crystal	symmetry	system	theory	remark	result
Ti2GeO6	P42/mnm	(001) surface, 4.4 Å film	TASK	-	calculated bandgap 2.03 eV
Au₂GaMn	#225	(110) face, 4.5-Å-thick slab	DFT (r2SCAN)	-	calculated bandgap 0.00 eV
GaIr₄TiZn₂	#123	Mo(Ti), substituted fraction x = 1/4	vdW-DF2	-	substitution energy 2.41 eV
Ga₇InSb₈	#25	-	hybrid DFT (HSE06)	-	calculated largest eigenvalue gap in the neighborhood of the Fermi level 0.627 eV; calculated energy of the lowest unoccupied state relative to the highest occupied state 0.627 eV
Hg₃MgTe₄	#31	neutral V(Te) (site 2 of 3), 32-atom simulation cell, with respect to the elemental phases	optB88-vdW	doubtful: it includes the strain energy of another functional's geometry	defect formation energy 1.28 eV
α-cristobalite GeO₂	#92	Nb(Ge), substituted fraction x = 1/8	r2SCAN+D3(BJ)	-	substitution energy -1.02 eV
P₂S₄Zr₅	#166	neutral V(Zr) (site 3 of 3), 33-atom simulation cell, with respect to the elemental phases	r2SCAN-L	doubtful: it includes the strain energy of another functional's geometry	defect formation energy 5.10 eV
Mo₃Ti₂	#166	(11-20) face, 13.2-Å-thick slab	r2SCAN+SOC	-	WF 4.63 eV